{"compound": "Mg3As2I12", "space_group": "P2/m, no. 10", "method": "an independent-particle absorption spectrum (r2SCAN, shifted to HSE06's gap)", "computed optical absorption edge minus bandgap [eV]": 0.21, "refractive-index anisotropy at 589 nm": 0.229, "refractive index at 589 nm": 2.54}
{"compound": "Li5Al3B2Te10", "space_group": "I-4, no. 82", "system": "gap: own, wavelength: 532, thickness: 500", "method": "r²SCAN", "computed optical absorption edge minus bandgap [eV]": 0.37, "computed Kane energy at the minimum direct band gap [eV]": 0.00, "refractive index at 532 nm": 2.58, "refractive-index anisotropy at 532 nm": 0.046}
{"compound": "Ni2O3", "space_group": "R-3, no. 148", "system": "gap: HSE06, wavelength: 589, thickness: 500", "method": "an independent-particle absorption spectrum (r2SCAN+U, shifted to HSE06's gap)", "computed optical absorption edge minus bandgap [eV]": 0.06, "refractive index at 589 nm": 4.66, "refractive-index anisotropy at 589 nm": 0.105}
{"compound": "Cs3Nb3MoTe8", "space_group": "P63/mmc", "method": "an independent-particle absorption spectrum (r2SCAN+rVV10, shifted to HSE06's gap)", "computed optical absorption edge minus bandgap [eV]": 0.42, "refractive-index anisotropy at 589 nm": 1.199, "refractive index at 589 nm": 4.26}
{"compound": "ScAsS4", "space_group": "P-1, no. 2", "method": "an independent-particle absorption spectrum (r2SCAN, shifted to HSE06's gap)", "computed optical absorption edge minus bandgap [eV]": 0.19}
{"compound": "LiGaWMo2O8", "space_group": "Cmc2_1, no. 36", "system": "gap: HSE06, wavelength: 633, thickness: 500", "method": "an independent-particle absorption spectrum (r2SCAN, shifted to HSE06's gap)", "computed optical absorption edge minus bandgap [eV]": 0.01, "refractive index at 633 nm": 2.76, "refractive-index anisotropy at 633 nm": 0.827}
{"compound": "GaGeSe", "space_group": "P-3m1, no. 164", "method": "an independent-particle absorption spectrum (r2SCAN+D4, shifted to HSE06's gap)", "computed optical absorption edge minus bandgap [eV]": 0.18, "refractive-index anisotropy at 589 nm": 0.077, "refractive index at 589 nm": 3.28}
{"compound": "orthorhombic BaCO3", "space_group": "Pnma, no. 62", "system": "gap: HSE06, wavelength: 589, thickness: 500", "method": "an independent-particle absorption spectrum (r2SCAN, shifted to HSE06's gap)", "computed optical absorption edge minus bandgap [eV]": 0.90, "refractive index at 589 nm": 1.65, "refractive-index anisotropy at 589 nm": 0.145, "experimental value": "refractive index = 1.6 (witherite, powder, pigment, direction-averaged), size of the birefringence = 0.148 (witherite, single crystal, at 589 nm)"}
{"compound": "Na4SrBi2", "space_group": "Fd-3m, no. 227", "method": "an independent-particle absorption spectrum (r2SCAN, shifted to HSE06+D3's gap)", "computed optical absorption edge minus bandgap [eV]": 0.06}
{"compound": "CuIn2Se3Cl", "space_group": "Cm, no. 8", "method": "an independent-particle absorption spectrum (r2SCAN, shifted to HSE06's gap)", "computed optical absorption edge minus bandgap [eV]": 0.04, "refractive-index anisotropy at 589 nm": 0.076, "refractive index at 589 nm": 2.73}
{"compound": "HfZrCl8", "space_group": "C2, no. 5", "system": "gap: HSE06, wavelength: 589, thickness: 500", "method": "an independent-particle absorption spectrum (r2SCAN+rVV10, shifted to HSE06's gap)", "computed optical absorption edge minus bandgap [eV]": 0.13, "refractive index at 589 nm": 2.01, "refractive-index anisotropy at 589 nm": 0.066}
{"compound": "schafarzikite-type ZnSb2O4", "method": "an independent-particle absorption spectrum (r2SCAN, shifted to HSE06's gap)", "computed optical absorption edge minus bandgap [eV]": 0.14, "refractive-index anisotropy at 589 nm": 0.069, "refractive index at 589 nm": 2.15}
{"compound": "Na2Tl12TiNb6O24", "space_group": "C2/m, no. 12", "method": "an independent-particle absorption spectrum (r2SCAN, shifted to HSE06's gap)", "computed optical absorption edge minus bandgap [eV]": 0.32, "refractive-index anisotropy at 589 nm": 0.079, "refractive index at 589 nm": 2.17}
{"compound": "Ta2O3Cl3", "space_group": "Cmmm, no. 65", "system": "gap: HSE06, wavelength: 605, thickness: 500", "method": "an independent-particle absorption spectrum (r2SCAN, shifted to HSE06's gap)", "computed optical absorption edge minus bandgap [eV]": 2.59, "refractive index at 605 nm": 2.05, "refractive-index anisotropy at 605 nm": 0.269}
{"compound": "PbFCl-type CaBrF", "system": "gap: HSE06, wavelength: 589, thickness: 500", "method": "an independent-particle absorption spectrum (r2SCAN, shifted to HSE06's gap)", "computed optical absorption edge minus bandgap [eV]": 0.18, "refractive index at 589 nm": 1.79, "refractive-index anisotropy at 589 nm": 0.065}
{"compound": "perovskite SrHfS3", "space_group": "Pnma, no. 62", "system": "gap: HSE06, wavelength: 248, thickness: 500", "method": "an independent-particle absorption spectrum (r2SCAN+rVV10, shifted to HSE06's gap)", "computed optical absorption edge minus bandgap [eV]": 0.06, "refractive index at 248 nm": 1.74, "refractive-index anisotropy at 248 nm": 0.171}